We ran HSE06 on tetragonal hafnium diselenide (HfSe2) (P42/nmc) and found that its electron effective mass is 0.42 electron masses.
We ran r2SCAN+D3(BJ) on TiCl2 (Fmm2) (+1% biaxial strain in the (010) plane, other dimensions held) (remark: doubtful) and found that its electron effective mass is 1.26 electron masses.
When C3H6N8 (P-1) (-1% biaxial strain in the (001) plane) is calculated with HSE06+D3(BJ), the electron effective mass is 3.73 electron masses.
When CuZnHgBSe4 (I-4) (+1% uniaxial strain along [100], other dimensions held) is calculated with PBEsol (remark: doubtful: the gap is so narrow that the bands may be inverted), the electron effective mass is 0.05 electron masses.
When Rb4KNaBi2 (P-6m2) is calculated with r2SCAN+D4 (remark: doubtful: the gap is so narrow that the bands may be inverted), the electron effective mass is 0.09 electron masses.
We ran PBEsol on Cs2Hg2Se3 (C2/m) (remark: doubtful: the gap is so narrow that the bands may be inverted) and found that its electron effective mass is 0.13 electron masses.
We ran r²SCAN on trigonal Hf2CN4 (P-3m1) (+2% equibiaxial strain in (0001)) and found that its electron effective mass is 0.91 electron masses.
When monoclinic AgGaSe2O8 (C2/m) (uniaxial [001] strain of +1.2%) is calculated with HSE06, the electron effective mass is 0.42 electron masses.
When triclinic SnCd2ZnSe4 (P1) is calculated with SCAN, the electron effective mass is 0.52 electron masses.
We ran rVV10 on monoclinic C10H4P2S2 (P21/c) and found that its electron effective mass is 1.08 electron masses.
We ran LDA on rhombohedral potassium cyanide (KCN) (R3m) and found that its electron effective mass is 0.83 electron masses.
We ran HSE06 on trigonal Gd2CN2O2 (P-3m1) ((0001) biaxial strain, ε_∥ = +1.5%, ε_⊥ = 0) and found that its electron effective mass is 0.72 electron masses.